## Sr3Au4Zn4 (space group No. 71)
DFT (r2SCAN) results
bandgap calculated with spin–orbit coupling (SOC): 0.00 eV

## V2I3Br (space group No. 12)
r2SCAN+U+rVV10 results
elastic tensor component C44: 14.4 GPa
elastic tensor component C55: 14.8 GPa
elastic tensor component C66: 13.0 GPa
elastic tensor component C15: -6.1 GPa
elastic tensor component C25: -3.8 GPa
elastic tensor component C35: -10.8 GPa

## Na2NpO2Br4 (space group C2/m)
r2SCAN+rVV10 results
net magnetic moment μ: 0.00 μB/atom

## Ti6PdGaN2 (space group No. 225)
DFT (r2SCAN) results
imaginary part of the interband dielectric function at 0.5 eV: 48
imaginary part of the interband dielectric function at 0.75 eV: 35
imaginary part of the interband dielectric function at 1 eV: 24
imaginary part of the interband dielectric function at 1.25 eV: 21
imaginary part of the interband dielectric function at 1.5 eV: 22
imaginary part of the interband dielectric function at 2 eV: 27